According to LDA+SOC, RuIr [P-6m2] has an electronic DOS in a window of about ±0.2 eV centered on the Fermi energy of 0.882 states/eV per atom and a Fermi velocity averaged over the Fermi surface of 5.412 10⁵ m/s.
According to HSE06 hybrid DFT, BaCuP [P63/mmc, No. 194] has a lowest optical phonon frequency at Γ (imaginary shown as negative) of 71.24 cm-1.
At the r2SCAN+rVV10 level, VPb2Cl6 [C2/m, No. 12] shows an average distance from the Cl site to its 3 nearest neighbors of 2.797 Å.
At the HSE06 hybrid DFT level, In5N2PSbAs [Cm, No. 8] shows a V/N of 22.7 Å3/atom.
At the AM05 level, BaScAu2 [P4/mmm, No. 123] shows a V/N of 23.7 Å3/atom.
At the r2SCAN meta-GGA level, Sb3GaP4 [Pm, No. 6] shows a V/N of 26.3 Å3/atom.
According to r2SCAN meta-GGA, LaNiC2 [Amm2, No. 38] (remark: without LO-TO splitting) has an ω_max(Γ) of 1376 cm-1.
At the DFT-LDA level, MnCN2 [P-6m2, No. 187] (on the lattice of FeCN2) shows an electronic DOS in a window of about ±0.4 eV centered on the Fermi energy of 0.420 states/eV per atom and a maximum atom-resolved spin moment of 3.921 Bohr magnetons.
According to Stillinger-Weber (force field), ordered Cd0.5Hg0.25Zn0.25S [R3m, No. 160] has a bulk modulus B of 73 GPa.
At the r2SCAN meta-GGA level, ScNbP2 [R-3m, No. 166] (remark: without LO-TO splitting) shows an ω_max(Γ) of 376 cm-1.
According to DFT-LDA, Sr2Li2CoO2S2 [I4/mmm, No. 139] has a magnetic moment per atom of 0.20 μB per atom.
At the HISS level, Sr3SSe2 [P-3m1, No. 164] (+1% uniaxial strain along [1-100], other dimensions held) shows a theoretical energy band gap of 3.51 eV.